CaYNi4In2 (space group Pmm2)
functional: r²SCAN
formation energy: -0.4 eV/atom

LaZn4Ga2 (space group Cmmm)
functional: r²SCAN
absorption cross section per particle volume (C_abs/V) for a small sphere immersed in water, 400 to 700 nm: 10 μm²/μm³
absorption cross section per particle volume (C_abs/V) for a small sphere immersed in water, 700 to 1350 nm: 4.5 μm²/μm³

CsYbBr₃ (space group Pm3̄m)
functional: HSE06
calculated band gap: 3.0 eV

C₁₅H₂₀O₂ (space group Cc)
functional: r²SCAN+rVV10
me* (DOS): 12 mₑ
NC (300 K): 1e+21 cm⁻³
spacing of the two lowest CBs: 0.00 eV
hole effective mass mp*: 12 mₑ
m*_DOS,h: 7.9 mₑ
effective density of states in the valence band at 300 K: 5.6e+20 cm⁻³